Calculated properties

SiH₂F₂* dissociation to SiH₂F* + F* at the (211) surface of rhodium by optB88-vdW//rev-vdW-DF2 (remark: the same calculation in rev-vdW-DF2 missed its lab check; it probably has a faster way to split; only an estimate, as no saddle converged; a reactant or product has no intact minimum) → apparent activation energy relative to the gas-phase reactant -0.81 eV
the reaction MoO2Br2* → MoO2Br* + Br* on Mo(110) precovered with 3.6 C2H5 per nm², 1.12 nm² cell by rev-vdW-DF2 (remark: this method missed its lab check on clean surfaces' barriers; the barrier may be too high, as the path starts above the reactants' lowest state; the saddle has no imaginary mode on a rigid slab; the layer rearranges into a higher form than its reference, and a lower one may exist) → apparent activation energy relative to the gas-phase reactant -3.70 eV, change in transition-state energy from the clean surface, with both energies relative to the gas 1.48 eV
reaction Ru(PhEt)(chd)* → Ru(cyclo[C(CHCH3)CHCHCHCHCH])(chd)* + H* on Ru(0001) precovered with 10.1 H per nm², 1.59 nm² cell, PhEt: ethylbenzene, chd: 1,3-cyclohexadiene by RPBE//rev-vdW-DF2 (remark: the search may have missed a lower arrangement of the layer; any barrier to entering the layer is left out) → apparent activation energy relative to the gas-phase reactant 1.30 eV